First-principles data

1. potassium praseodymium yttrium sulfide K₃Pr₂YS₆ (C2/m): r2SCAN+SOC (remark: doubtful: it includes the strain energy of another functional's geometry) energy of mixing from KPrS2 and KYS2 in the R-3m structure 3.142 meV/atom